First-principles data

1. YHBrI (P-3m1), sheet, 3 layers: r²SCAN+D3(BJ) conduction-band effective mass 1.35 m0
2. VTaO4 (I41md), neutral O vacancy (next to 2 Ta and 1 V), 36-atom cell: DFT-HSE06 calculated largest E_g near the Fermi energy 0.578 eV, calculated E_LUMO − E_HOMO 0.537 eV, total spin moment m_s of the cell 14 Bohr magnetons, maximum local spin moment 2.057 Bohr magnetons